Compound & Case & Method & Remark & log10 kf(200 °C) in s⁻¹ & log10 kf(300 °C) in s⁻¹ & log10 kf(400 °C) in s⁻¹ \\
\hline
(CH3)2NNH2* → CH3N(CH2)NH2* + H* on EtCp-precovered Mo(110) (2.3 EtCp/nm²) & lateral cell area: 1.75 nm² & harmonic transition-state theory on rev-vdW-DF2 & this method missed its lab check on clean surfaces' barriers; may be too fast, as any rise to the separated fragments isn't counted & 5.4 & 6.6 & 7.4 \\